Calculated properties

RuPdNi2 (space group P4/mmm)
functional: HISS
remark: doubtful: a missing or small moment may come from starting with too little spin, or none
B_0: 237 GPa

zinc-blende BeSe (space group F-43m), +3.38% shear strain between [001] and [110]
functional: DSH
calculated lowest direct bandgap: 5.624 eV
observed: unstrained BeSe (zincblende, F-43m): smallest direct gap 5.5 eV (direct gap at zone centre)

TiNbPd2 (space group P4/mmm)
functional: hybrid DFT (HSE06)
B_0: 188 GPa

FrRb3TeSe (space group I212121)
functional: HSE03
mixing enthalpy with respect to P-4m2 FrRb3Te2 and P-4m2 FrRb3Se2: 5.940 meV per atom